Calculated properties

Formula & Symmetry & System & Method & Result & lab value \\
\hline
monoclinic S$_{2}$Sb & No. 12 & (001) in-plane biaxial strain of -1.5% & LDA & orientationally averaged effective hole mass (harmonic average) 0.336 mₑ & - \\
rhombohedral Co$_{3}$Ni$_{4}$ & No. 146 & applied [1$\bar{1}$00]–[0001] shear of +3% & PBEsol & average nearest-neighbor distance 2.409 Å; min. Ni–1NN distance 2.404 Å; longest center-to-vertex distance in the Ni coordination polyhedron 2.485 Å & - \\
tetragonal Ru$_{8}$W & No. 139 & - & BEEF-vdW & theoretical energy gap 0.00 eV & - \\
rhombohedral Al$_{4}$Co$_{2}$CuPt & No. 166 & - & HSE06 & theoretical energy gap 0.00 eV & - \\
monoclinic BrI$_{3}$Mg$_{4}$S$_{2}$ & No. 8 & - & PET-OMat-S+D3(BJ) (machine-learned potential) & softest optical mode frequency at q = 0 (negative if unstable) 51.26 1/cm & - \\
tetragonal Br$_{2}$Fe$_{2}$O$_{4}$Sr$_{3}$ & No. 139 & - & PET-OMat-S (machine-learned potential) & softest optical mode frequency at q = 0 (negative if unstable) 41.08 1/cm & - \\
orthorhombic BaCdMnO$_{4}$ & No. 42 & - & HSE06 & magnetic moment 0.00 μ_B/atom & - \\
orthorhombic CoCuSe$_{4}$Sn & No. 74 & (001) in-plane biaxial strain of +1% & HSE06 & theoretical energy gap 0.77 eV & - \\
Ni3P-type GeTa$_{3}$ & - & (001) plane strained biaxially by +3%, remaining dimensions unchanged & r2SCAN & N(E) within ~0.4 eV of E$_{F}$ 0.609 states/eV per atom; strain-induced change in total energy 43.81 meV atom⁻¹; average in-plane stress (σ$_{xx}$ + σ$_{yy}$)/2 (tensile > 0) 12.79 GPa & - \\
CsRbNaYCl6 & F-43m & -2.4% biaxial strain in the (001) plane, other dimensions held & r2SCAN & strain-induced change in total energy 8.206 meV atom⁻¹; average in-plane stress (σ$_{xx}$ + σ$_{yy}$)/2 (tensile > 0) -1.661 GPa & - \\
tetragonal GeNiZr & No. 129 & - & BLYP & volume 16.8 A^3/atom & - \\
trigonal Al$_{3}$Ga$_{5}$S$_{3}$Se$_{5}$ & No. 156 & under uniaxial strain of -0.75% in the [1$\bar{1}$00] direction & HSE06+D3 & lattice parameter a 3.664 Å; lattice constant c 32.70 Å; mass per unit volume 4.002 g/cm3; average nearest-neighbor distance 2.395 Å; min. Ga–1NN distance 2.349 Å; longest center-to-vertex distance in the Ga coordination polyhedron 2.496 Å & - \\
KCuF6 & R-3 & - & PET-MAD-S 1.6 (machine-learned potential) & volume 13.6 A^3/atom & - \\
cubic AuPd$_{4}$Sc & No. 216 & - & PBEsol+DMFT & largest local d moment surviving at long times in the paramagnet 0.039 Bohr magnetons; maximum short-time (τ = 0) d-shell moment 0.694 Bohr magnetons; quasiparticle mass renormalisation 1.054 & - \\
stannite copper zinc germanium sulfide & - & - & HSE06 & lattice parameter a 5.302 Å; lattice constant c 10.73 Å; mass per unit volume 4.333 g/cm3; average nearest-neighbor distance 2.272 Å & a = 5.342 Å (reported as stannite, Cu/Zn disorder likely, X-ray diffraction), density 4.354 g/cm³ (stannite, 300 K, X-ray) \\
trigonal BaFeO$_{6}$Se & No. 149 & fixed BaFeTeO$_{6}$ cell & r2SCAN & magnetic moment 0.22 μ_B/atom & - \\